Computed values

Pt₃Ag₂Au₄ (space group No. 164), (01-13) facet by r2SCAN+rVV10 → work function 5.2 eV
MoSn₁₅Ge₁₆Si₃₂ (space group No. 81) by HSE → theoretical band gap 1.0 eV
KTl₃V₂Sb₂O₁₂ (space group No. 6) by r2SCAN+rVV10 → density 5.96 g/cm³, cohesive energy 4.75 eV/atom
Sn₃GeTe₄ (space group No. 160) by the study of doping limits (r2SCAN+rVV10, against HSE06's band edges) → p-type doping limit above the valence-band top -0.56 eV
KTl₅In₆Se₁₂ (space group No. 125) by r2SCAN+rVV10 → energy of formation -0.7 eV per atom
Li₂SrC₃ (space group No. 139) by r²SCAN → energy of formation -0.2 eV per atom
NiRhAs (space group No. 129), (111) facet, slab: large by BEEF-vdW, on RPBE's structures → adsorption energy of H by BEEF-vdW -0.50 eV, adsorption energy of S by BEEF-vdW -1.67 eV, adsorption energy of H less that of S by BEEF-vdW 1.17 eV
Sc5RuS4 (space group I4/m) by r²SCAN (remark: the magnetic order is undecided) → net moment 0.0 μB per atom
LiCl·H2O (space group Pmma) by r2SCAN+rVV10 → density 1.84 g/cm³, energy above competing phases 7 meV/atom, cohesive energy 3.60 eV/atom [measured: LiCl(H2O) (phase not stated): density 1.78 g/cm³ (298 K)]
orthorhombic perovskite NaPaO₃ by HSE → theoretical least direct gap 5.08 eV
Sr₃Hf₂O₇ (space group No. 36) by r²SCAN → shear modulus 72 GPa, Young's modulus 185 GPa
AuTa14C7S14 (space group R-3) by r²SCAN → net moment 0.0 μB per atom
Ca₂RuN₂ (space group No. 139) by HSE → theoretical band gap 0.0 eV
CeGaO₃ (space group No. 167) by HSE → energy of formation -2.8 eV per atom
Y₇Ge₆Se₂₀ (space group No. 10) by r2SCAN+rVV10 → net moment 0.0 μB per atom
Fe₂CoSn (space group No. 63) by r²SCAN → volume 14 Å³ per atom
Y₂Zr₅N₈ (space group No. 12) by r²SCAN → net moment 0.0 μB per atom
Cs₂Cd₃S₄ (space group No. 68) by DD-RSH-CAM with spin-orbit coupling → theoretical band gap 3.9 eV
RbLiO (space group No. 62), (001) facet by HSE06, as a correction to r2SCAN → ionisation energy by HSE06 at the most stable face 2.56 eV, electron affinity by HSE06 -1.23 eV
Al₃AsS₃ (space group No. 156) by HSE (remark: or more) → hole mass in HSE06, in the heaviest direction 50 mₑ
MgB₁₆N₁₆ (space group No. 156) by r²SCAN → electronic permittivity by r2SCAN 4.70
InN (space group No. 186) by r²SCAN → density 6.85 g/cm³, energy above competing phases 9 meV/atom, cohesive energy 3.68 eV/atom [measured: InN (wurtzite, P63mc): density 6.88 g/cm³ (300 K), cohesive energy 3.99 eV per atom]
Ti₂WO₇ (space group No. 12) by r²SCAN → density 5.13 g/cm³, cohesive energy 6.57 eV/atom
Sm₃Ni₃Sb₄ (space group No. 220) by r²SCAN → energy of formation -0.9 eV per atom